Simulation summary

Formula & Case & Theory & Remark & Change in oxygen K-edge X-ray absorption onset energy from that of the same atom without the defect [eV] & O K-edge XAS centroid shift vs. the same atom in the defect-free structure [eV] \\
\hline
amorphous form of InGaZnO4 & O atom (neighbours Ga at 1.82 Å (which has 4 O), Ga at 1.84 Å (4 O), Zn at 2.05 Å (6 O); 2.88 Å from the defect) at an O vacancy (charge 0; the missing O was bonded to 2 Ga and 1 Zn; nearest metals Ga at 1.1 Å, Zn at 2.1 Å, Ga at 2.8 Å, Ga at 3.0 Å and Ga at 3.2 Å) & LAK with a full core hole on r2SCAN geometries & such values missed their lab check; a learned potential made the glass & -0.64 & -0.56 \\